Simulation summary

- Ni2In-type MnCoSi [P63/mmc]: r2SCAN Mn 3d orbital occupancy per atom 5.7, mean energy of the filled manganese 3d states measured from the Fermi level -3.09 eV, Co 3d orbital occupancy per atom 8.0, mean energy of the filled cobalt 3d states measured from the Fermi level -2.11 eV, Si 3p orbital occupancy per atom 3.2, mean energy of the filled silicon 3p states measured from the Fermi level -4.59 eV
- Fr2InKSb2 [Ibam]: r²SCAN+rVV10 EFG V_zz (Fr) -15.6 ×10²¹ V/m², η_Q(Fr) 0.32, EFG V_zz (K) 2.25 ×10²¹ V/m², η_Q(K) 0.78, modulus of the potassium nuclear quadrupole coupling e²Qq/h 3.28 MHz, max. NQR freq. (K) 1.79 MHz
- NaSbSnTe3 [P3m1]: r²SCAN+rVV10 E_f -0.45 eV/atom
- PtSnGe [F-43m]: r2SCAN rigidity modulus 19.2 GPa, modulus of elasticity in tension 54.7 GPa, Poisson ratio 0.42, density ρ 10.4 g/cm^3, bulk modulus 116 GPa, universal anisotropy index A^U 0.12
- ScPd2InGa2 [P-3m1]: r2SCAN reflectance trough wavelength 420 nm, reflectance at the dip 44 %
- RbAlSi3O8 [P-1]: r2SCAN electron mass in a direction 17° away from the perpendicular to the b–c plane 0.49 mₑ, electron effective mass perpendicular to that direction 0.50 mₑ
- MgRh3Sr2Zn4 [P-4m2]: r2SCAN shortest Rh–Zn bond length 2.51 Å, shortest Mg–Zn bond length 2.64 Å, shortest Sr–Rh bond length 3.19 Å
- Ga3RhZr3 [Cmcm]: r2SCAN Zr-4d N(E_F) per eV per Zr atom 1.20, Rh-4d N(E_F) per eV per Rh atom 0.65, Ga-4s N(E_F) per eV per Ga atom 0.032, Ga-4p N(E_F) per eV per Ga atom 0.23
- As2BaCa2O8 [R-3]: r2SCAN elastic modulus c11 139 GPa, elastic modulus c12 71.1 GPa, elastic modulus c13 57.5 GPa, elastic modulus c33 143 GPa, elastic modulus c44 50.2 GPa, elastic modulus c14 -19.4 GPa
- GaNi9V2 [P4/mmm]: r2SCAN unscreened Drude plasma frequency ħω_p 2.48 eV, lowest principal unscreened plasma frequency 1.92 eV, lowest volume plasmon energy E_p 13.08 eV, plasmonic figure of merit −ε′/ε″ at 633 nm 0.29, α_s (opaque sample) 33 %, VLT (10 nm film) 11 %
- K2YNpSe4 [P2/m]: r²SCAN+rVV10 shifted to the HSE06 gap long-wavelength limit of the optical refractive index n_∞ 2.33, optical dielectric constant 5.45, refractive index n (λ = 589 nm) 2.59, long-wavelength refractive-index anisotropy 0.301, Δn at 589 nm 0.470, E_onset (direct absorption, α = 1/μm) 1.61 eV
- Ca2IrSn8 [P4/mmm]: r2SCAN electronic density of states at the Fermi level N(E_F) 0.25 per eV per atom
- GeInY [Cmcm]: r2SCAN ε″ (interband, 3 eV) 18, ε″ (interband, 5 eV) 7.0
- Li2NpTe4Tl2 [C2/m]: r²SCAN+rVV10 Te 5s orbital occupancy per atom 1.7, tellurium 5s band centre (filled states only, valence band top at zero) -9.96 eV, Te 5p orbital occupancy per atom 4.5, tellurium 5p band centre (filled states only, valence band top at zero) -1.42 eV
- CInTi2 [R3m]: r2SCAN unscreened Drude plasma frequency ħω_p 3.49 eV, lowest principal unscreened plasma frequency 1.46 eV, lowest volume plasmon energy E_p 15.06 eV, α_s (opaque sample) 48 %, VLT (10 nm film) 25 %, width of the photon-energy range with hyperbolic dispersion 0.04 eV
- Hf3Mn2Pt [P4/mmm]: r2SCAN lightness in the CIE L*a*b* color space 78, CIE a* 1, colour coordinate b* 0.00, chroma in the CIE L*a*b* colour space 1
- BiNp3Rb4S8 [R-3m]: r²SCAN+rVV10 Np spin moment magnitude (with SOC) 3.52 μ_B, net spin moment with SOC 11.61 μB per formula unit
- BiCa [P63/mmc]: r²SCAN+rVV10 rigidity modulus 18.9 GPa, modulus of elasticity in tension 48.5 GPa, Poisson ratio 0.29, density ρ 6.04 g/cm^3, bulk modulus 37.8 GPa, universal anisotropy index A^U 0.64
- AuGaPdZr [F-43m]: r2SCAN (remark: elastically unstable) density ρ 11.2 g/cm^3
- Ag3As2Ba [C2/m]: r2SCAN As 4p orbital occupancy per atom 4.3, mean energy of the filled arsenic 4p states measured from the Fermi level -2.91 eV
- FeKO8Se2 [C2/m]: r²SCAN+U m_h* (11° from a) 4.1 mₑ, effective mass of holes in the b direction 6.0 mₑ, m_h at 11° to the (001) plane normal 18 mₑ
- FeIn2PuO8 [Cmmm]: r²SCAN+U Bader volume averaged over Fe sites 8.2 Å³, Bader volume averaged over In sites 11.6 Å³, Bader volume averaged over Pu sites 13.1 Å³, Bader volume averaged over O sites 13.4 Å³
- La6Sb3As2P [C2/m]: r²SCAN+rVV10 Fermi-level DOS including spin-orbit effects 0.08 per eV per atom
- Br6LiPtRb [P312]: r²SCAN+rVV10 electron density-of-states effective mass 12 mₑ, conduction-band effective DOS at room temperature 9.8e+20 cm⁻³, energy offset of the second conduction band from the first 0.02 eV, hole effective mass m_p* 5.3 mₑ, hole DOS mass m_dh 7.0 mₑ, effective density of states for holes at room temperature 4.6e+20 cm⁻³